Computed values

* Na3LiB4C4 (#187): r²SCAN formation energy from the elements -0.20 eV per atom
* U2Rh2In (#127): HSE06 (remark: doubtful: it includes the strain energy of another functional's geometry) formation energy from the elements -0.86 eV per atom
* CsPH (#1): SCAN formation energy from the elements -0.44 eV per atom
* Ti2CoCu (I4/mmm): PET-OMat-S (machine-learned potential) formation energy from the elements -0.11 eV per atom
* VNb3C2N2 (#156): PBEsol formation energy from the elements -0.75 eV per atom
* Cu6BiSn (#187): PBEsol formation energy from the elements 0.09 eV per atom
* BeFe2Si (#225): PET-OMat-S (machine-learned potential) formation energy from the elements -0.41 eV per atom
* Ga3Al2N2P3 (#8): r²SCAN formation energy from the elements -0.60 eV per atom
* RuNiCu5Al (#25): PBEsol formation energy from the elements -0.01 eV per atom
* Ba2LuInAu2Te6 (#12): PET-OMat-S (machine-learned potential) formation energy from the elements -0.94 eV per atom
* In3GaAl2Sb5P (#8): PBEsol formation energy from the elements -0.12 eV per atom
* La6SbBi5 (#12): PBEsol formation energy from the elements -1.10 eV per atom
* Ni2Te3 (#148): LDA (remark: doubtful: it includes the strain energy of another functional's geometry) formation energy from the elements -0.25 eV per atom
* InAl3Se2Te4 (#44): r²SCAN formation energy from the elements -0.19 eV per atom
* LaAuZn (Pnma): r²SCAN formation energy from the elements -0.72 eV per atom
* ZrNbGaC (P3m1), P3m1 order with 33% unlike pairs: HSE06 (remark: doubtful: it includes the strain energy of another functional's geometry) formation energy from the elements -0.78 eV per atom
* Ca3FeRuO8 (R3m): PBEsol (remark: doubtful) formation energy from the elements -1.90 eV per atom
* Sn6Ge7Pb3 (#6): SevenNet-l3i5 (machine-learned potential) formation energy from the elements 0.10 eV per atom
* Ca6In2O (#225): HSE06 formation energy from the elements -0.89 eV per atom
* NaAlSiO4 (#82): SevenNet-l3i5 (machine-learned potential) formation energy from the elements -2.75 eV per atom; vs experiment: NaAlSiO4 (nepheline, P63): formation enthalpy -2092.8 kJ/mol (298 K)
* LuHgSn2 (#129): r²SCAN formation energy from the elements -0.33 eV per atom
* ZnGeAs2 (R3m): RPA@r2SCAN formation energy from the elements -0.12 eV per atom; vs experiment: ZnGeAs2 (I-42d): formation enthalpy -73.2 kJ/mol
* AuPTe2 (Pm): r2SCAN+rVV10 (remark: doubtful: it includes the strain energy of another functional's geometry) formation energy from the elements 0.15 eV per atom
* perovskite YGaO3 (Pnma): r²SCAN formation energy from the elements -3.05 eV per atom